{"compound": "KRb3As2O5", "space_group": "Cm, #8", "method": "r²SCAN", "CBM effective mass [m₀]": 1.80}